First-principles data

Task: estimate the CCSD(T)//PBE0-D3(BJ) result for the gas-phase reaction BBr → B + Br (remark: not checked against measurements).
Answer: bond dissociation enthalpy (BDE) at 298 K 420.6 kJ mol⁻¹

Q: What does PBEsol ΔSCF on r2SCAN+rVV10 geometries give for a Si atom (in H4NSi3; bonded to 2 H and N, and to Ru of the surface) of reacted trisilylamine (split into H4NSi3 (on Al and Ru) and 5 × H (on Ru)) on bare RuAl(110) (coverage 1.00 per nm²) (remark: its lab check passed, but had no case like this; other products may be lower)?
A: The Fermi-referenced Si 2p3/2 XPS binding energy calibrated to a single measured peak is 99.41 eV.

Task: estimate the ωB97M-V/SMD//B3LYP-D4 with no outer waters result for the aqueous conversion of [In(C2H4NO2)2(H2O)2]⁺ (octahedral, singlet, ligand bound by 2 amine N and 2 carboxyl O) to [In(C2H4NO2)2(H2O)3]⁺ (capped octahedral, singlet, ligand bound by 2 amine N and 2 carboxyl O) (balanced by liquid water; ligand, in any protonation state: glycinate) (remark: not checked against measurements).
Answer: standard free energy change ΔG° at 25 °C 17.8 kJ mol⁻¹

Task: estimate the rev-vdW-DF2//r2SCAN+rVV10 result for SF4 adsorbed on a free monolayer of MoS2 (coverage 0.72 per nm², intact) (remark: not checked against measurements).
Answer: energy of adsorption, negative when adsorption is favorable -0.24 eV

Q: What does r²SCAN give for polar orthorhombic (Pca21) ZrO2 with Gd on 6.25% of the cation sites and compensating vacancies on 1.56% of the O sites ((111) film at +1% biaxial strain, one quasi-random Zr30Gd2O63 cell, single domain, axis 1 the long one and 3 along the polarization as counted from fluorite) (remark: not checked against measurements)?
A: The clamped-film piezoelectric coefficient d33,f along the film normal is 0.06 pm/V.

Task: estimate the ωB97M-V//ωB97X-D3(BJ) result for the gas-phase dissociation SiH2(OEt)2⁺ → SiH(OEt)2 + H⁺ (remark: not checked against measurements).
Answer: 0 K dissociation energy 7.90 eV

Task: estimate the ωB97X-D3(BJ) result for the transition state of the gas-phase reaction Hf(MeCp)2(CH3)2 + B(OH)(OSiH3)2 → Hf(OB(OSiH3)2)(MeCp)(CH3)2 + MeCpH (singlet path; second reactant: a molecular model of boron's hydroxyl; surface modeled: silica; MeCpH: 1-methylcyclopentadiene).
Answer: r(H–C) for the bond being formed 1.37 Å and forming-bond H-C Mayer BO 0.54

Q: What does harmonic transition-state theory on r2SCAN+rVV10//rev-vdW-DF2 give for the decomposition step of surface-bound cyclic C(CHCH2)CHCHCHCHCH to cyclic C(CHCH)CHCHCHCHCH plus adsorbed H on Mo(321) (remark: the same calculation in rev-vdW-DF2 missed its lab check on barriers)?
A: The log10(kf/s⁻¹) at 200 °C is 5.8, the log10(kf/s⁻¹) at 300 °C is 7.2, the log10(kf/s⁻¹) at 400 °C is 8.1, the log10 of the reverse rate constant in s⁻¹ at 300 °C, per site at unit coverages is 2.8 and the log10 of the reactive sticking coefficient at 300 °C is 0.0.

Task: estimate the r²SCAN result for antipolar o-Hf0.5Zr0.5O2 (Pbca) with 18.8% Sm cation substitution compensated by 4.69% vacancies on the O sublattice (0 GPa, Hf13Zr13Sm6O61 quasirandom supercell, single configuration) (remark: not checked against measurements; the polar phase is strongly distorted; a more distorted form of the stress-free polar phase is lower; the antipolar phase is strongly distorted).
Answer: total energy relative to the ferroelectric orthorhombic phase (Pca21) -17.5 meV per formula unit

Q: What does PBEsol with a finer k-mesh on r2SCAN+rVV10 geometries give for a shorted capacitor of polar (Pca21) Hf0.5Zr0.5O2 (111) between N-ended WN(0001) electrodes (6 cation planes thick, ordered alloy, NiAs-type WN strained to fit the film, abrupt single-domain model, polarization counted from cubic fluorite) (remark: the same calculation in r2SCAN+rVV10 missed its lab check; an electrode reconstructed; includes any change in the interface's bonding)?
A: The Φn(P away from electrode) − Φn(P toward electrode) is -0.51 eV.

Q: What does PBE0-D3(BJ)//ωB97X-D3(BJ) give for the gas-phase ion-pair formation e⁻ + Cl2 → Cl⁺ + Cl⁻ + e⁻ (parent molecule: chlorine) (remark: not checked against measurements)?
A: The Eth (thermochemical, 0 K) is 11.94 eV.

Q: What does harmonic transition-state theory on RPBE//rev-vdW-DF2 give for the reaction Si2H6* + F* → SiH3SiH2* + HF* on Si-terminated tetragonal MoSi2(112) (remark: a lower path, on which other bonds change too, may exist)?
A: The log10 of the forward rate coefficient in s⁻¹ per surface site at 200 °C, for unit coverages of the reactants is -8.4, the log10 of the forward rate coefficient in s⁻¹ per surface site at 300 °C, for unit coverages of the reactants is -4.8, the log10 of the forward rate coefficient in s⁻¹ per surface site at 400 °C, for unit coverages of the reactants is -2.3 and the log10 of the reverse rate constant in s⁻¹ at 300 °C, per site at unit coverages is 1.3.

Q: What does B2GP-PLYP-D3(BJ)//ωB97X-D3(BJ) give for gaseous SiF2ClI (name: chlorodifluoroiodosilane)?
A: The vertical ionization potential is 10.48 eV and the IE_ad is 10.05 eV.

Task: estimate the scalar-relativistic MP2 result for an isolated pair of neutral Cd and Ba atoms (lowest electronic state found, spin-unrestricted) (remark: less sure, as one determinant describes the pair poorly; unlike r2SCAN's).
Answer: N↑ − N↓ at 0.6 Å separation 2 and N↑ − N↓ at 3.25 Å separation 0.00

Task: estimate the GGA-PBEsol result for NiGa5 (space group I4/mcm) (r2SCAN structure).
Answer: ⟨vF⟩ 9.26 ×10⁵ m/s

Q: What does ωB97M-V//ωB97X-D3(BJ) give for the gas-phase dissociation SnF(dmamp) → Sn(dmamp) + F (dmamp: 1-dimethylamino-2-methyl-2-propoxo) (remark: not checked against measurements)?
A: The bond strength (BDE, 0 K) is 5.53 eV.

Q: What does HSE06-D3(BJ)//r2SCAN+rVV10 give for the etch step (*O)2SiF2 + Cl2(g) → (*O)SiClF2 + *OCl (Cl2 breaking the Si-O back bond; once the site has reacted with 1 HF) on a-SiO2 surface with OH coverage of 4.1 nm⁻² (at the silicon atom that originally has 1.57 and 1.58 Å Si-F bonds and 1.61 and 1.61 Å Si-O bonds, losing the 1.61 Å bond, 1.45 nm² per cell) (remark: one patch of a glass that a learned potential made; one site of one small amorphous model; the surface is metastable, as it has a lower form)?
A: The theoretical band gap of the thin slab before the reaction step, including surface states is 7.37 eV, the slab valence band maximum (VBM) including surface states, relative to vacuum, before reaction is -9.31 eV, the LUMO level of the slab before the etch step (E_vac = 0) is -1.94 eV, the theoretical band gap of the thin slab at the transition state, including surface states is 4.59 eV and the theoretical gap between the highest occupied and lowest unoccupied levels of the thin slab with adsorbed products, including surface states is 5.50 eV.

Q: What does rev-vdW-DF2 give for AlF adsorbed on Al-terminated γ-TiAl(110) (in-plane cell area 1.37 nm²) (remark: at best metastable in rev-vdW-DF2)?
A: The surface work function at 11.7 adsorbates/nm² is 5.35 eV.

Task: estimate the HSE result for cation-deficient wurtzite Al0.83Sc0.17N with 2.08% of cation sites vacant to compensate O on 6.25% of anion sites (0 GPa, Al39Sc8N45O3 quasirandom supercell, single configuration) (remark: this method missed its lab check).
Answer: theoretical Eg (counting any defect levels) 4.94 eV

Task: estimate the ωB97M-V//ωB97X-D3(BJ) result for the gas-phase dissociation GeHMeCl⁻ → GeHCl⁻ + CH3 (remark: not checked against measurements).
Answer: 0 K dissociation energy 2.62 eV

Q: What does HSE06 on r2SCAN geometries give for an In atom (neighbours O at 2.08, 2.14, 2.14, 2.15 and 2.21 Å; nearest metal Zn at 3.12 Å; 4.02 Å from the defect) at an O vacancy (charge +1; the missing O was bonded to 1 Ga and 3 Zn; nearest metals Ga at 1.7 Å, Zn at 1.7 Å, Zn at 2.2 Å, Zn at 2.6 Å and Zn at 2.9 Å) in amorphous In-Ga-Zn oxide (In:Ga:Zn = 1:1:4) (remark: not checked against measurements; a learned potential made the glass; this method's Ga and In couplings were 30 to 70% too small in two measured radicals; the isotropic part lacks core polarization; this form is never the stable one in HSE06)?
A: The ¹¹⁵In Fermi contact hyperfine coupling is -15.5 MHz, the smallest-magnitude principal value of the ¹¹⁵In hyperfine tensor is -15.1 MHz, the principal ¹¹⁵In hyperfine coupling constant of intermediate magnitude is -15.5 MHz and the principal ¹¹⁵In hyperfine coupling constant of greatest magnitude is -15.7 MHz.

Task: estimate the rev-vdW-DF2//r2SCAN+rVV10 result for Si(nPr)Cl3 adsorbed on amorphous Al2O3 with 7.2 OH per nm² (coverage 0.90 per nm², intact) (remark: not checked against measurements; one small patch, and a learned potential made the glass; the surface is metastable, as it has a lower form; at best metastable, as a reacted form is lower in r2SCAN+rVV10; a bond of the surface opens).
Answer: energy of adsorption, negative when adsorption is favorable -0.71 eV

Q: What does PBE0-D3(BJ)/SMD//B3LYP-D4 give for the solution-phase reaction H2O + Si(OH)2(SiH3)2 → Si(OH)3(SiH3) + SiH4 (solvent: water) (pure water as a continuum only, non-dissociated solutes at 1 mol/L) (remark: checked against only a few measurements)?
A: The reaction Gibbs energy ΔrG at 25 °C is -106.6 kJ mol⁻¹.

Task: estimate the ωB97M(2)//PBE0-D3(BJ) result for the gas-phase reaction As(OEt)3 + HF → AsF(OEt)2 + EtOH (remark: not checked against measurements; the barrier from the reactants' complex may be much higher).
Answer: one-step activation enthalpy at 298 K relative to the separated reactants 50.0 kJ mol⁻¹